Computed values

formula; space group; method; DOS at EF [per eV per atom]
Mg3Ag3Zn2Ga; P-62m; r2SCAN meta-GGA; 0.27
LaHfCuAs3; P21/m, No. 11; r2SCAN meta-GGA; 0.38
CuMg4O5; I4/mmm, No. 139; r2SCAN+U; 0.059
LaSc3Ni8; P3m1, No. 156; r2SCAN meta-GGA; 0.70
Tm3Cu4Si4; Immm; r2SCAN meta-GGA; 0.20
Pd6BAs2; P21/c, No. 14; r2SCAN meta-GGA; 0.38
NiIr2Se5; Cmcm, No. 63; r2SCAN+rVV10; 0.48
Sr2LaNi9; R-3m; r2SCAN meta-GGA; 0.61
Sr2CuIO6; I4/m, No. 87; r2SCAN meta-GGA; 0.10
Cu2PdSi; Cmcm; r2SCAN meta-GGA; 0.26
Ba2InAl7; P-4m2; r2SCAN meta-GGA; 0.22
Ba2SrSiO; P4/mmm, No. 123; r2SCAN+rVV10; 0.018
La8CoNi2Rh; P2/m; r2SCAN meta-GGA; 0.78
HfMn2Pt8; C2/m, No. 12; r2SCAN meta-GGA; 0.62
Mg2AgAl3; P63/mmc, No. 194; r2SCAN meta-GGA; 0.36
Sc4SiPTe2; P2/m, No. 10; r2SCAN meta-GGA; 0.33
TaNb6Al; Pm-3; r2SCAN meta-GGA; 0.86
Ca2Ag2Ga3; C2/m, No. 12; r2SCAN meta-GGA; 0.40
V2Se3; C2/c, No. 15; r2SCAN meta-GGA; 0.23
CoNi; C2/m, No. 12; r2SCAN meta-GGA; 0.84
RhGa4Al; I4/mcm, No. 140; r2SCAN meta-GGA; 0.42
Mg3Ir4Al; P4/mmm, No. 123; r2SCAN meta-GGA; 0.45
Ag3GaAl3; P63/m, No. 176; r2SCAN meta-GGA; 0.35
CuPdSe; C2/m, No. 12; r2SCAN meta-GGA; 0.50